Simulation summary

Crystal; Space group; System; Method; Remark; Result
titanium nickel antimonide TiNi9Sb2; P4/mmm; neutral Sb_Ti, 48-atom cell, chemical potentials of the pure elements; HSE06; doubtful: it includes the strain energy of another functional's geometry; energy of formation 1.16 eV
scandium palladium silicide Sc5Pd4Si6; C2/m; W_Sc (12-fold site), 1-in-10 replacement; HISS+SOC; -; DOS within ~0.4 eV of E_F 0.283 states/eV per atom
Ba-Ga-Al compound BaGa3Al; I4mm; (100)-oriented surface, t_film = 6.8 Å; WC; -; work function φ 3.61 eV
hafnium zirconium titanium selenide HfZrTiSe6; Cm; -; SevenNet-0 (machine-learned potential); doubtful: it includes the strain energy of another functional's geometry; ΔH_f -1.25 eV/atom
LaPdSi; P63/mmc; (11-20) surface, 4.2 Å film; HSE06; -; work function φ 3.59 eV
MgLaRhGe2; I-4m2; (100) surface, 12.5 Å film; EV93; -; calculated energy band gap 0.00 eV
TiMo2Si2C5; R3m; W_Ti, 1-in-4 replacement; HSE06; -; substitutional energy 1.22 eV
Ba3Au3Ag2; Cmcm; -; PBEsol; -; lowest q = 0 optical phonon frequency ν_opt (minus sign if imaginary) 24.08 cm⁻¹
Pd-Au-Ag compound PdAuAg; C2; -; EAM (force field); -; average volume per atom 16.1 A^3/atom
Ag-Cu compound AgCu; P4/nmm; -; HSE06; doubtful: it includes the strain energy of another functional's geometry; ΔH_f 0.04 eV/atom
BaPtN; P42/mmc; Au substituting for Pt, 1 in 8; HSEsol; -; DOS within ~0.4 eV of E_F 0.261 states/eV per atom
Ga2AlAsSb2; Pm; Zn_Ga (site 1 of 4), 1-in-8 replacement; LDA; doubtful: it includes the strain energy of another functional's geometry; substitutional energy 0.53 eV
strontium silver gallium germanide SrAg2GaGe; I4mm; (100)-oriented surface, t_film = 4.5 Å; PBEsol; -; surface formation energy 0.93 J/m2
gadolinium platinum germanide GdPt2Ge2; P4/nmm; -; HSE06; -; calculated energy band gap 0.00 eV
Al-Pt-Ni-Cu compound AlPtNi12Cu2; I4/mmm; -; HSE06; -; calculated energy band gap 0.00 eV
AuIn2; Fm-3m; Ge substituting for Au, 1 in 8; SOGGA; -; DOS within ~0.4 eV of E_F 0.344 states/eV per atom